Computed values

## surface-hydroxylated m-HfO₂(1̄11) (2.3 OH_t and 2.3 OH_br per nm²), surface Hf atom (bonded to 6 O, and to F of the adsorbate; 1.7 Å below the adsorbate-free surface's top heavy atom; one of 2 alike) beside reacted ClF3 (split into ClF2 (on Hf) and F (on Hf)), 0.76 nm⁻² coverage
r2SCAN ΔSCF on r2SCAN+rVV10 geometries results
remark: its lab check passed, but had no case like this; its calibration, in a metal, may not carry over; other products may be lower; less sure for a transition metal in a compound
Hf 4f7/2 BE (vs. E_vac of the adsorbate-free surface, one-point calibration to experiment): 21.50 eV